- GaAs (F-43m) with a substitutional carbon concentration of 1.4×10²¹ cm⁻³ (6.25% of the gallium sublattice), periodically doped with neutral impurities, r2SCAN cell parameters from before doping, excluding SOC: LAK on r²SCAN geometries (remark: not checked against measurements; its carriers are neither clearly free nor bound) L-valley offset from the conduction band edge in the undoped material 0.276 eV
- t-ZrO2 (101) slab in vacuum (P42/nmc, 5 cation layers), indexed with a = 3.6 Å, b = 3.6 Å, c = 5.2 Å, O adatoms in a peroxo configuration, 4 per 45 Å² cell on each face: r²SCAN+rVV10 (remark: the same calculation in HSE06 missed its lab check; the k-mesh can miss a band edge) IP (bulk VBM, higher-vacuum-level side) 8.03 eV, ionisation energy I from bulk Ev at the face with lower E_vac 7.89 eV
- a-InGaZnO4 (cooling rate 270 K/ps), In atom (neighbours O at 2.08, 2.08, 2.29 and 2.38 Å; nearest metal Ga at 3.19 Å; 2.04 Å from the defect) with the most spin in its sphere at an O vacancy (charge +1; the missing O was bonded to 2 In and 1 Ga; nearest metals In at 2.0 Å, In at 2.1 Å, Ga at 2.3 Å, Ga at 3.5 Å and In at 3.8 Å): HSE06 on r²SCAN geometries (remark: a learned potential made the glass; this form is never the stable one in HSE06) atomic s spin population ρs in the PAW sphere 0.163 electrons, p spin population ρp inside the atom's PAW sphere 0.080 electrons, net spin of d character in the atom's projector augmented-wave sphere 0.006 electrons
- bare Cu(111) versus amorphous HfO2 with 6.7 OH per nm², initial uptake of (cyclopentadienyl)tris(dimethylamido)hafnium after the inhibitor 1,3-dimethylimidazol-2-ylidene (100 Pa; a full layer wherever it stays), precursor at 10 Pa: transition-state theory on optB88-vdW//r²SCAN+rVV10 (no better than guessing on published processes) (remark: r2SCAN+rVV10 missed its lab check on sticking probabilities; first steps on ideal surfaces, not a film's selectivity; one patch of a glass that a learned potential made; the limits are for a further step that takes 1 s or no time; this approach missed its lab check on selectivity; uptake on Cu(111) is rough) lower bound on log10(r_uptake on Cu(111) / r_uptake on HfO2) at 250 °C -15.4, upper limit of log10 of the uptake rate on Cu(111) over that on HfO2 at 250 °C -13.5
- hydroxylated α-cristobalite SiO2(101) with 4.9 single silanols per nm², reaction O-WF5* + NH3 → O-WF4(NH2)* + HF (co-reactant's ligand exchange; following O-H* + WF6 → O-WF5* + HF; the grafted W is bonded to one O of the surface), A = 1.63 nm² per surface cell: r²SCAN+rVV10 (remark: not checked against measurements) adsorption energy prior to reaction, negative for binding -0.84 eV, reaction energy at the most stable site found, from separated reactants to separated products 0.34 eV
- the (104)[010] symmetric tilt grain boundary in C11b WSi2: r²SCAN + Landauer transport (remark: this method missed its lab check on pure metals' clean boundaries; sensitive to the cell, as the crystal has few channels; may not be converged) areal resistance 10.4 fΩ m², average probability of electron reflection 61.7 %, Landauer conductance per unit area 0.05958 ×10¹⁵ S/m²
- free-standing rock-salt (Fm-3m) MgO(110) slab with 3 cation layers, unpassivated: PBEsol on r²SCAN+rVV10 geometries (remark: not checked against measurements) specific surface energy (mean of both faces) 2.48 J m-2, energy relative to the bulk rock salt (Fm-3m) phase 1279.6 meV per cation, vacuum-level difference ΔE_vac between the two sides (absolute value) 0.00 eV
- gas-phase dissociation Si(OMe)3(OCH2CF3) → Si(OMe)2(OCH2CF3) + OCH3: r²SCAN-D4//ωB97X-D3(BJ) (remark: not checked against measurements) bond dissociation energy D_0 4.98 eV
- rhombohedral Sb2Te3 (R-3m), Hf on Sb's site: DD-RSH-CAM + a hydrogenic model with r²SCAN's band mass (remark: an unsure finite-size correction; spin-orbit coupling matters here, and is left out; less sure for a partly filled d or f shell; this method missed its lab check) (+1/0) thermodynamic transition level above the valence band edge 0.28 eV, (+1/0) thermodynamic transition level below the conduction band edge 0.00 eV
- one sodium atom on an unsupported 1H-WS2 monolayer with two neighbouring sulfur vacancies on the upper side, deposited from above, final relaxed position, 79 atoms in the periodic sheet: HSE06+rVV10 on r²SCAN+rVV10 geometries absolute HOMO level on the vacuum scale, atom side -4.78 eV, lowest unoccupied level relative to vacuum on the atom side -3.96 eV
- HfZrO4 (Pc), C on O's site next to a vacancy of O, polar orthorhombic phase, Hf and Zr in alternate (001) planes, charge -1, spin 1/2, on the O site with 1 Hf and 2 Zr at a mean 2.11 Å and the O site with 2 Hf and 2 Zr at a mean 2.19 Å, about C1 symmetry, nucleus: Zr with 6 O at 2.11 to 2.23 Å, with the most spin: HSE06 hybrid DFT (remark: this charge is never the stable one; the isotropic part is numerically unsure by about 3 MHz; the isotropic part lacks core polarization) ⁹¹Zr Fermi contact term A_iso -166 MHz
- the aqueous equilibrium [Zn(H2O)6]²⁺ + C4H5NO4²⁻ ⇌ [Zn(C4H5NO4)(H2O)3] + 3 H2O, ligand, in any protonation state: iminodiacetate: DLPNO-CCSD(T)/CBS//B3LYP-D4 plus ωB97M-V/SMD solvation with no outer waters (remark: the same calculation in ωB97M-V/SMD missed its lab check; the method's mean absolute error on like measurements is 9.5 log units) log K for binding at 25 °C 21.8